Simulation summary

- CoPtO2 in R-3m, for T = 300 K: r2SCAN+U Λ_median of heat-carrying phonons 180 nm, median heat-carrier speed 3.5 km/s, median τ of heat-carrying phonons 54 ps
- LaAuIn in P-62m: DFT-r2SCAN rms vibrational amplitude of lanthanum along a single axis at T = 0 K 0.037 Å, rms vibrational amplitude of gold along a single axis at T = 0 K 0.036 Å, rms vibrational amplitude of indium along a single axis at T = 0 K 0.040 Å
- MgHfN2 in R-3m, electron transport: r2SCAN + spin-orbit coupling S (300 K, doping 1e+18 cm⁻³) -491 uV/K, S (300 K, doping 1e+19 cm⁻³) -295 uV/K, S (300 K, doping 1e+20 cm⁻³) -122 uV/K, S (300 K, doping 1e+21 cm⁻³) -31 uV/K
- La2Si3O9 in P63/m, hole-type charge carriers: HSE06 + spin-orbit coupling S (600 K, doping 1e+18 cm⁻³) 761 uV/K, S (600 K, doping 1e+19 cm⁻³) 562 uV/K, S (600 K, doping 1e+20 cm⁻³) 364 uV/K, S (600 K, doping 1e+21 cm⁻³) 166 uV/K
- novgorodovaite (Ca2(C2O4)Cl2·2H2O): DFT-r2SCAN E_hull 2 meV atom⁻¹, cohesive energy per atom 4.83 eV atom⁻¹, density 2.43 g/cm3
- Zn2SiF8 in C2/m: DFT-r2SCAN isochoric specific heat capacity (298 K) 0.692 J g⁻¹ K⁻¹
- α-quartz SiO2, Si 2p XPS peak, reference: silicon, in space group 227: DFT-r2SCAN binding energy relative to the valence band maximum 99.91 eV, XPS binding energy shift 1.12 eV, initial-state core-level shift -1.61 eV, final-state part of the XPS binding energy shift 2.73 eV
- Ba3Y(BO3)3 in R-3: DFT-r2SCAN ε∞ 3.18, ε_ionic 8.27, refractive index 1.78, double refraction 0.017, normal-incidence reflectivity from ε∞ 0.079, clamped-ion polarisability 23.1 Å³ per formula unit
- Be2PN3 in Cmc21, for T = 600 K: DFT-r2SCAN frequency at 50% cumulative lattice thermal conductivity 224 cm-1, frequency at 90% cumulative lattice thermal conductivity 511 cm-1
- ordered inverse spinel Mn2TiO4: r2SCAN+U average on-site force constant of Mn 147 N/m, average on-site force constant of Ti 313 N/m, average on-site force constant of O 182 N/m
- Sr6YGa(BO3)6 in R-3, electron transport: HSE06 + spin-orbit coupling S (900 K, doping 1e+18 cm⁻³) -552 uV/K, S (900 K, doping 1e+19 cm⁻³) -355 uV/K, S (900 K, doping 1e+20 cm⁻³) -170 uV/K
- Ca2BiO2(AsO4) in Cmc21, at 300 K: DFT-r2SCAN κL 1.8 W/mK, lattice contribution to thermal conductivity in the isotopically pure limit 1.8 W/mK, phonon thermal conductivity κph in grains of size 100 nm 1.4 W/mK, lattice thermal diffusivity 0.81 mm²/s, ρc_v 2.21 MJ/(m³ K), heat-capacity-weighted mean anharmonic linewidth relative to frequency (%) 3.4